Formula & Case & Theory & Remark & Result \\
\hline
N(Si)2(Ga) dangling-bond defect near the interfaces of Si$_{3}$N$_{4}$ with the polar faces of GaN & Si$_{3}$N$_{4}$/GaN interface #1 (Ga-polar, (0001)), 1.3 Å on the amorphous Si$_{3}$N$_{4}$ side & HISS & one site in one model; the carrier is trapped on other atoms nearby; the same calculation in HSE06 missed its lab check & 0/-1 CTL relative to the GaN VBM 1.47 eV \\
near-interface Ga dangling bond (three N neighbours) with an extra O, SiO$_{2}$ on polar-face GaN & depth 0.7 Å in the GaN, Ga-polar (0001) face against SiO$_{2}$, interface 1 & HISS & one site in one model; a lower structure may be missing; the passivant also bonds to other atoms; the same calculation in HSE06 missed its lab check & +1/0 CTL relative to the GaN VBM 1.32 eV; 0/-1 CTL relative to the GaN VBM 1.58 eV \\
an N vacancy near the interface of HfO2 on GaN(0001) & 6.2 Å into the GaN from interface 2, the N face, (000-1), of GaN against HfO2, at a site bonded to 4 Ga & HISS & one site in one model; a metastable level in HSE06; the same calculation in HSE06 missed its lab check & +3/+2 CTL relative to the GaN VBM 1.10 eV; +2/+1 CTL relative to the GaN VBM 0.94 eV \\
Al$_{2}$SiO$_{5}$/GaN(0001) interface with a nearby nitrogen vacancy & 4.1-Å depth in GaN relative to interface 1, (0001) (Ga-polar) GaN face adjoining Al$_{2}$SiO$_{5}$, bonded to 4 Ga atoms & HSE06 & one site in one model; this method missed its lab check & +3/+1 CTL relative to the GaN VBM 0.42 eV; trap level (+3/+1) below E$_{C}$ of GaN 2.80 eV; thermodynamic charge-state transition energy (+3/+1) measured from the valence band top of amorphous Al$_{2}$SiO$_{5}$ 1.20 eV; depth of the (+3/+1) defect level below the conduction band edge of amorphous Al$_{2}$SiO$_{5}$ 4.52 eV; +1/0 CTL relative to the GaN VBM 2.95 eV; trap level (+1/0) below E$_{C}$ of GaN 0.26 eV \\
O vacancy with 2 N in place of 2 O beside it near the interface of Al2O3 on GaN(0001) & Al$_{2}$O$_{3}$/GaN interface #1 (Ga-polar, (0001)), 0.8 Å on the amorphous Al$_{2}$O$_{3}$ side & r²SCAN & one site in one model; a metastable level in HSE06; the glass itself may hold the carrier; involves a charge at which two N have bonded as N2 or its anion; the defect moves or rebonds away from this site; includes a wider rearrangement of the stack; the same calculation in HSE06 missed its lab check & +3/+2 CTL relative to the GaN VBM 0.78 eV; +2/+1 CTL relative to the GaN VBM 0.83 eV \\
interstitial H near the pseudomorphic Al$_{0.5}$Ga$_{0.5}$N/GaN(0001) interface & 2.4 Å into the Al0.5Ga0.5N from interface 1, the Ga face, (0001), of GaN against Al0.5Ga0.5N, bonded to 1 N at charge +1, bonded to 1 Al + 2 Ga at charge -1 & r²SCAN & one site in one model; the same calculation in HSE06 missed its lab check & +1/-1 CTL relative to the GaN VBM 2.10 eV \\
O on N's site with added H near the interface of pseudomorphic Al0.25Ga0.75N on GaN(0001) & 3.4 Å into the Al0.25Ga0.75N from interface 1, the Ga face, (0001), of GaN against Al0.25Ga0.75N & HSE06 & one site in one model; one charge is only metastable; its depth differs with its charge; this method missed its lab check & +2/+1 CTL relative to the GaN VBM 3.35 eV \\